Simulation summary

We ran r2SCAN+rVV10 on single Zn atom on free-standing graphene with a six-atom vacancy (one ring removed) whose 6 edge atoms are substituted by N (adsorbed state, relaxed) (remark: this method missed its lab check) and found that its atom–sheet distance, measured from the sheet's mid-plane is 0.00 Å.
We ran PBEsol + harmonic transition-state theory on rescaled r2SCAN geometries and vibrations on O hopping between interstitial positions in TiAlN2 in No. 141 (kick-out configuration with O in place of N at the energy minimum, transport in the fastest direction, lying within the (001) plane) (remark: not checked against measurements; most of the impurity would be trapped at vacancies, so a measured diffusivity would be lower) and found that its common logarithm of the diffusion constant in m² s⁻¹ at 100 °C is -39.6, its common logarithm of the diffusion constant in m² s⁻¹ at 400 °C is -24.8, its common logarithm of the diffusion constant in m² s⁻¹ at 800 °C is -18.0, its apparent activation energy of the diffusion coefficient at 400 °C is 2.45 eV and its log10 of the diffusion pre-exponential factor D_0 (m²/s) at 400 °C is -6.5.
We ran r2SCAN+rVV10 on the etch step (*Si)2(*SiF)GeF + HF(g) → (*Si)(*SiF)GeF2 + *SiH (HF breaking the Ge-Si back bond) on Si0.5Ge0.5(100)-(2×1) slab with every dimer atom bonded to a single F (one Ge at the site coordinated before the step to F at 1.74 Å and Si at 2.40, 2.41 and 2.46 Å, 1.22 nm² simulation cell) (remark: one random arrangement of the alloy) and found that its Ge-F separation at the saddle point (bond formed in the reaction) is 1.98 Å, its Si-H separation at the saddle point (bond formed in the reaction) is 1.91 Å, its r(F-H) at the TS, bond broken is 1.09 Å, its r(Ge-Si) at the TS, bond broken is 3.01 Å and its lower bound on the imaginary frequency of the transition state is 508 cm⁻¹.
When the anatase polymorph of TiO2 with 1 Ga and 1 V incorporated substitutionally at Ti sites for every 8 formula units (most stable configuration found, cell and ions fully relaxed, P-42m symmetry, ideal anatase axes (a ≤ b), single-domain response at fixed strain, T = 0 K) is calculated with LDA (remark: the same calculation in r2SCAN+rVV10 missed its lab check), the avg. static dielectric constant κ is 43.3, the static relative permittivity along the a axis is 50.4, the b-axis static dielectric constant is 50.4 and the static dielectric tensor component ε_cc is 29.2.
When Si on Ga's site in zinc-blende GaP in F-43m (charge +1, no free-carrier scattering, 1e20 defects/cm³) is calculated with HSE06 (partly with r2SCAN force constants) + T-matrix and Boltzmann transport (remark: the same calculation in r2SCAN missed its lab check on dopants that give free carriers), the average mass-only phonon-defect scattering rate at 0.5 THz is 0.0031 ns⁻¹, the average mass-only phonon-defect scattering rate at 1 THz is 0.052 ns⁻¹, the average mass-only phonon-defect scattering rate at 1.5 THz is 0.29 ns⁻¹, the average mass-only phonon-defect scattering rate at 2 THz is 1.1 ns⁻¹ and the average mass-only phonon-defect scattering rate at 3 THz is 11 ns⁻¹.
We ran HSE06 on a Ti(Hf) center in HfZrO4 in No. 7 (polar orthorhombic phase, Hf and Zr in alternate (001) planes, charge +2, spin 1, about C1 symmetry, nucleus: O with 2 Zr at 2.02 to 2.26 Å and 1 Hf at 2.12 Å, 2.68 Å from the atom with the most spin) (remark: a lower, rearranged state exists) and found that its ¹⁷O principal hyperfine coupling constant (smallest in magnitude) is 0.72 MHz, its oxygen-17 hyperfine interaction tensor eigenvalue with the middle absolute value is -0.78 MHz, its ¹⁷O HFC principal value A_ii (greatest in magnitude) is -12.8 MHz and its core-polarization contribution to the ¹⁷O isotropic hyperfine coupling constant is 4.01 MHz.
When an isolated pair of neutral Mg and Ru atoms (lowest electronic state found, head-on collision, by centre-of-mass energy) is calculated with scalar-relativistic r2SCAN (remark: not checked against measurements), the turning-point distance for a collision energy of 1 eV is 1.894 Å, the turning-point distance for a collision energy of 3 eV is 1.739 Å, the turning-point distance for a collision energy of 10 eV is 1.498 Å, the turning-point distance for a collision energy of 30 eV is 1.250 Å, the turning-point distance for a collision energy of 100 eV is 0.979 Å and the turning-point distance for a collision energy of 300 eV is 0.731 Å.
When C(O)-H(i) in baddeleyite-type HfO2 (defect charge +1, O site with CN = 3, C1 point symmetry) is calculated with r2SCAN, the bond length r(H–C) in the defect centre is 1.086 Å and the total magnetic moment (spin contribution) is 0 μ_B.